Calculated properties

Task: estimate the HISS result for near-interface N vacancy in Al₂O₃/Al₀.₂₅Ga₀.₇₅N(0001) (0.9 Å into the Al0.25Ga0.75N from interface 2, the N face, (000-1), of Al0.25Ga0.75N against Al2O3, at a site bonded to 1 Al + 3 Ga) (remark: one site in one model; the defect moves or rebonds away from this site; includes a wider rearrangement of the stack; not converged with the cell's size; the same calculation in HSE06 missed its lab check).
Answer: disproportionation energy U_eff for 2 D^q → D^(q+1) + D^(q−1), q = +2 -0.62 eV

Task: estimate the rev-vdW-DF2//r2SCAN+rVV10 result for the ligand transfer F* + AlCl(CH3)2 → CH3* + AlFCl(CH3), which hands CH3 to a top Al atom (originally bonded to 6 F; already with 1 CH3 in place of as many F) on α-AlF3(01-12) at its sixfold site (1.92 nm² cell) (remark: r2SCAN+rVV10 missed its lab check on barriers; a lower path may exist; the product has a lower form).
Answer: overall activation barrier including product desorption (maximum energy increase from any state to a subsequent one) 3.80 eV

Q: What does DFT (PBEsol) give for the band of the symmetric Si-C stretch of CH3 bonded to Si (one mode per cell) at the reacting site after the step O-H* + SiMe3Cl → O-SiMe3* + HCl on hydroxylated α-Al2O3(0001), with 15.3 bridging OH per nm² (1.4 nm² cell) (remark: not checked against measurements; the product may have lower forms; less sure, as it couples to atoms that were held; rough, from few k-points)?
A: The IR band intensity per simulation cell (sum over both field directions parallel to the surface) is 36 km/mol.

Q: What does TASK give for an O vacancy near the interface of HfO2/SiO2 on Si(001) (model 2) (1.0 Å into the amorphous SiO2 from interface 3, the second interface of SiO2 with HfO2, at a site bonded to 2 Si) (remark: one site in one model; one charge is only metastable; the same calculation in HSE06 missed its lab check)?
A: The thermodynamic charge-state transition energy (+1/0) from the top of the silicon valence band is -1.13 eV.

Task: estimate the PBEsol on HSE06 geometries result for a pair made of Si on the C site and a vanadium atom occupying a Si lattice site in 4H-silicon carbide [P6₃mc] (4H polytype, charge -1, spin 1, on the quasi-cubic site of C and the quasi-cubic site of Si, about C3v symmetry, nucleus: Si with 4 C at 1.89 to 1.91 Å, 4.33 Å from the atom with the most spin).
Answer: Voronoi atomic spin population ρ 0.010 electrons

Task: estimate the rev-vdW-DF2//r2SCAN+rVV10 result for the etch step (*Si)2(*SiH)Si• + Cl2(g) → (*Si)2(*SiH)SiCl + Cl(g) (the dangling bond taking Cl from Cl2) on hydrogen-passivated Si(100)-2×1 surface with one hydrogen atom on each dimer atom (1.18 nm² cell) (remark: r2SCAN+rVV10 missed its lab check on barriers; semilocal DFT tends to lower or remove radicals' barriers).
Answer: intrinsic activation barrier (referenced to the adsorbed reactants) 0.02 eV

Q: What does ωB97X-D3(BJ) give for gaseous MnCp(CO)(N2)⁺ (sextet, cation of: carbonyl(cyclopentadienyl)(dinitrogen)manganese) (remark: a ground state's spin is unsure)?
A: The Hirshfeld charge q(Mn) is 0.47 e, the sum of Hirshfeld atomic charges over the C5H5 ligand is 0.10 e, the sum of Hirshfeld atomic charges over the CO ligand is 0.26 e, the Hirshfeld charge of the dinitrogen ligand is 0.16 e, the unpaired spin population on manganese from Hirshfeld analysis is 4.52 and the Hirshfeld spin population ρs(Cp) is 0.32.

Q: What does binary-encounter-Bethe (BEB) theory on G0W0 levels//ωB97X-D3(BJ) give for gaseous SiHMe3 (name: trimethylsilane) (remark: not checked against measurements)?
A: The ionization rate constant Kiz for Maxwellian electrons at Te = 2 eV is 2.3e-16 m³/s, the ionization rate constant Kiz for Maxwellian electrons at Te = 3 eV is 2.3e-15 m³/s, the ionization rate constant Kiz for Maxwellian electrons at Te = 5 eV is 1.7e-14 m³/s and the ionization rate constant Kiz for Maxwellian electrons at Te = 10 eV is 9.4e-14 m³/s.

Task: estimate the G0W0@ωB97X-D3(BJ)//ωB97X-D3(BJ) result for gaseous HfBr(NMe2) (name: bromo(dimethylamido)hafnium) (remark: not checked against measurements; the spin-orbit correction may lower a closed shell slightly too much).
Answer: EB of occupied level 7 (numbered from the HOMO, degenerate levels grouped) 13.7 eV, EB of occupied level 8 (numbered from the HOMO, degenerate levels grouped) 14.5 eV, EB of occupied level 9 (numbered from the HOMO, degenerate levels grouped) 15.7 eV, EB of occupied level 10 (numbered from the HOMO, degenerate levels grouped) 16.2 eV, EB of occupied level 11 (numbered from the HOMO, degenerate levels grouped) 20.5 eV and EB of occupied level 12 (numbered from the HOMO, degenerate levels grouped) 23.1 eV

Task: estimate the hybrid DFT (HSE06) result for a nearest-neighbor P_Ge–Y_Ge pair in α-quartz germanium dioxide [P3₁21] (charge +1, spin 1/2, about C1 symmetry, nucleus: Ge with 4 O at 1.73 to 1.81 Å, 1.81 Å from the atom with the most spin) (remark: a lower, rearranged state exists).
Answer: e²qQ/h of ⁷³Ge -21.3 MHz, quadrupole asymmetry parameter 0.69, Voronoi atomic spin population ρ -0.008 electrons, atomic s spin population ρs (PAW sphere) -0.006 electrons, p-projected spin magnetization within the atom's PAW sphere -0.014 electrons and atomic d spin population ρd (PAW sphere) 0.005 electrons

Task: estimate the rev-vdW-DF2 result for WOF₄ on Si-terminated tetragonal WSi₂(112) with 12.1 preadsorbed O atoms per nm² (1.24 nm² cell) (remark: the surface itself rearranges; an adsorbed state may be short-lived; it may split as it lands; may include a further rebuilding of the surface).
Answer: net Bader charge of the adsorbate -0.59 e, Δφ on adsorption 0.14 eV and highest-frequency harmonic mode of the adsorbate 1033 cm^-1

Q: What does HISS give for a Fe_La center in hexagonal lanthanum oxide (net spin 7 μB at charge +2 and 6 μB at charge +1) (remark: the host also self-traps holes; such values missed their lab check)?
A: The E_opt (vertical), hole photoionization to the valence band from charge +2 is 2.50 eV.

Q: What does hybrid DFT (HSE06) give for interstitial oxygen in amorphous indium gallium zinc oxide (In:Ga:Zn = 1:3:2) (at a site where it rests at charge 0 as a peroxide ion, with O bonded to Ga at 1.92 Å, Zn at 2.12 Å, and O bonded to Ga at 1.89 Å, Zn at 2.00 Å, Fermi level at the conduction band minimum, against ½O2) (remark: a learned potential made the glass; not checked against measurements, and a related check on crystals missed; one site in one model; includes a lasting rearrangement of the glass)?
A: The formation energy in charge state -2 is -1.31 eV.

Q: What does PBEsol on rescaled r2SCAN geometries give for a freestanding 0.76 nm thick membrane with (111) surface orientation, made of cobalt monosilicide [P2₁3] (12 atomic layers, unlike faces with the top one Co-terminated and cut 0.71 Å above the next Si layer, with 3 H atoms/nm² adsorbed in an ordered layer on the top face) (remark: functionals differ widely on its moments)?
A: The largest atomic moment, m_max is 0.20 μB, the lowest signed atom-resolved magnetic moment (positive along the largest moment) is -0.04 μB and the sum of local magnetic moments per 25-atom cell is 0.55 μB.

Q: What does PW6B95-D3(BJ)//ωB97X-D3(BJ) give for the reactant complex of the gas-phase protolysis ScCp2Cl + HCl → ScCpCl2 + CpH (singlet) (remark: not checked against measurements)?
A: The enthalpy change from the free reactants at 298 K is -42.1 kJ/mol.

Task: estimate the CCSD(T)//ωB97X-D3(BJ) result for the gas-phase dissociative ionization e⁻ + BMe2(dmae) → BMe2 + dmae⁺ (rearranged) + 2 e⁻ (dmae: 2-dimethylaminoethoxo) (remark: not checked against measurements).
Answer: Eth (thermochemical, 0 K) 10.70 eV

Q: What does r2SCAN on HSE06 geometries give for a nearest-neighbor Ca_Zr–Cl_O pair in baddeleyite (zirconia) (charge -2, spin 1/2, on the O site with 3 Zr at a mean 2.09 Å, about C1 symmetry, nucleus: Zr with 7 O at 2.06 to 2.29 Å, 5.56 Å from the atom with the most spin) (remark: hardly checked against measurements for such a metal; much of the isotropic part may be the PAW potential's error; the isotropic part is numerically unsure by about 3 MHz; the orbital term is left out, and may be large; the isotropic part lacks core polarization; in a test radical the isotropic part was over 25% off the all-electron value)?
A: The ⁹¹Zr Fermi contact term A_iso is -4.66 MHz.

Q: What does DFT (r2SCAN) give for a Ga atom (bonded to 4 O; 3.32 Å from the defect) at an O vacancy with one H 2.3 Å away (charge -1; as H on metal; the missing O was bonded to 3 Ga; the metals nearest to the vacant site are Ga at 1.0 Å, Ga at 1.7 Å, Ga at 3.0 Å, Ga at 3.5 Å and Ga at 3.6 Å) in Ga₂O₃ in the amorphous phase (remark: not checked against measurements; a learned potential made the glass; metals trap two of the electrons; includes a lasting rearrangement of the glass; without the cell's charged background, about 0.2 eV higher per unit of positive charge; with the core hole its sign may differ)?
A: The Ga 1s XPS binding energy shift (initial-state approximation) referenced to the mean of all Ga sites in the defect-free film is 0.40 eV and the Ga 1s BE shift (initial state only, same atom, defective minus pristine) is -0.06 eV.

Task: estimate the G0W0@ωB97X-D3(BJ)//ωB97X-D3(BJ) result for gaseous SeI2 (name: selenium diiodide) (remark: not checked against measurements).
Answer: EB of occupied level 8 (numbered from the HOMO, degenerate levels grouped) 21.7 eV and EB of occupied level 9 (numbered from the HOMO, degenerate levels grouped) 23.9 eV

Q: What does RPBE give for a Ga dangling-bond centre with two As and one O neighbours near the interface of Al₂O₃ and cation-terminated In₀.₅Ga₀.₅As(001) (0.5 Å into the In0.5Ga0.5As from interface 1, the upper cation-terminated (001) face of In0.5Ga0.5As against Al2O3, total charge 0, reaction: among the atoms of Ga-H + HCl, a step that breaks Cl-H and forms In-Cl, Al-O and H-H) (remark: one path at one site in one model; a more direct path may be much lower; the H2 is bound to the site; the start is hardly a minimum; no saddle lies above both ends; not checked against measurements)?
A: The forward energy barrier is 0.00 eV.

Q: What does optB86b-vdW on r2SCAN geometries give for vacancy-assisted Ag migration in niobium carbide [Fm3̄m] (on C's site, paired with a vacancy of C) (remark: not checked against measurements; activation energies built on it missed their lab check)?
A: The migration barrier in all three dimensions is 3.10 eV and the highest saddle-point energy for solute jumps, relative to the most stable solute–vacancy pair is 2.96 eV.

Q: What does ωB97X-D3(BJ) give for the gas-phase protolysis NbCl4F + HF → NbCl3F2 + HCl?
A: The 298 K reaction entropy at 1 bar is -2.1 J/(mol K) and the ΣZPE(products) − ΣZPE(reactants) is -4.2 kJ/mol.

Task: estimate the RPBE on rescaled r2SCAN geometries result for a freestanding 1.88 nm thick membrane with (101) surface orientation, made of Al₃Hf [I4/mmm] (D022 structure, 21 atomic layers, both faces Al-terminated and cut 0.90 Å above the next Al layer, 300 K, current along [1-1-1]) (remark: not checked against measurements; partly reconstructed from the ideal cut).
Answer: width-normalized ballistic conductance 9.00 G₀/nm, ballistic conductance normalised to cross-sectional area 0.366 ×10¹⁵ S/m², ballistic conductance per unit area relative to bulk 0.773 and conductivity ratio σ/σ_bulk assuming equal, constant relaxation times 0.614

Q: What does DFT (r2SCAN) give for a Pt_Al center in aluminum nitride (net spin 1 μB at charge -2 and 0 μB at charge -3) (remark: this method missed its lab check)?
A: The triple acceptor level (2-/3-) above Ev is 3.71 eV and the triple acceptor level (2-/3-) below Ec is 1.20 eV.

Task: estimate the optB88-vdW//rev-vdW-DF2 result for the reaction Mo(CH2CHCH2)Cp(CO)2* → Mo(cyclo[CCHCHCHCH])(CH2CHCH2)(CO)2* + H* on Mo(110) precovered with 4.6 NH per nm² (1.75 nm² cell) (remark: the same calculation in rev-vdW-DF2 missed its lab check on clean surfaces' barriers; the barrier may be too high, as the path starts above the reactants' lowest state).
Answer: activation energy from the adsorbed reactant 1.62 eV, ETS − E(gas-phase reactant) -2.85 eV and ΔEa,app (covered − clean), with gas-phase reference states 0.96 eV

Task: estimate the optB86b-vdW on r2SCAN geometries result for Pt migration by the vacancy mechanism in TiTaN2 [I41/amd] (an ordered alloy, on N's site, paired with a vacancy of N) (remark: not checked against measurements).
Answer: solute–vacancy binding energy (positive = attractive) 0.56 eV

Task: estimate the hybrid DFT (HSE06) result for a K_Si center in zircon-type ZrSiO₄.
Answer: minimum K–O interatomic distance in charge state -1 2.28 Å, K dopant offset from the lattice site at q = -1 0.93 Å, minimum K–O interatomic distance in charge state -3 2.19 Å and K dopant offset from the lattice site at q = -3 1.04 Å

Task: estimate the HSE06 on r2SCAN geometries result for an O atom (bonded to 2 In, 1 Ga and 1 Zn; 2.73 Å from the defect) at interstitial H (charge +1; as a hydroxyl; nearest metals Zn at 2.3 Å, Ga at 2.5 Å, In at 2.6 Å, In at 3.4 Å and In at 3.4 Å) in amorphous In-Ga-Zn-O (In:Ga:Zn = 4:1:1) (remark: such values missed their lab check; a learned potential made the glass; includes a lasting rearrangement of the glass).
Answer: ¹⁷O quadrupole coupling constant (C_Q) -1.03 MHz

Task: estimate the optB88-vdW//rev-vdW-DF2 result for the reaction ScCp3* → Sc(cyclo[CCHCHCHCH])Cp2* + H* on Al/Sc-terminated Al3Sc(111) precovered with 2.5 (Cp) per nm² (2.03 nm² cell) (remark: the same calculation in rev-vdW-DF2 missed its lab check on clean surfaces' barriers; the surface itself rearranges; an adsorbed state may be short-lived; only an estimate, as no saddle converged).
Answer: activation energy from the adsorbed reactant 0.87 eV

Task: estimate the DFT (LDA) result for rock salt ZnO with Ca on 41.7% of the cation sites (stress-free, one quasi-random Zn28Ca20O48 cell) (remark: the same calculation in r2SCAN+rVV10 missed its lab check).
Answer: E − Ewz -15.6 meV per formula unit

Task: estimate the rev-vdW-DF2 result for the band of the O-H stretch of OH bonded to Ga (one mode per cell) at the reacting site after the step O-H* + O-AlMe2* → (O)2AlMe* + CH4 (earlier: AlMe3 monomer binds at O-H and loses Me as CH4) on amorphous InGaZnO4 with 6.9 OH per nm² (1.2 nm² cell) (remark: one small patch, and a learned potential made the glass; the product may have lower forms).
Answer: mean bond length ⟨r⟩ of the stretching bonds 0.973 Å

Q: What does DFT (r2SCAN) give for the B interstitial near the SiO₂/Si(001) interface (model 2) (0.6 Å into the Si from interface 1, bonded to 2 O + 1 Si at charge +1, bonded to 2 O + 1 Si at charge -1) (remark: one site in one model; one charge is only metastable; includes a wider rearrangement of the stack; not converged with the cell's size; the same calculation in HSE06 missed its lab check)?
A: The thermodynamic charge-state transition energy (0/-1) from the top of the silicon valence band is 0.91 eV.